First-principles data

breakdown of CH$_{2}$C already adsorbed on Co/Si-terminated CoSi$_{2}$(110) into CH$_{2}$* and adsorbed C | RPBE//rev-vdW-DF2 (remark: not checked against measurements) | reaction energy with each species adsorbed separately 0.16 eV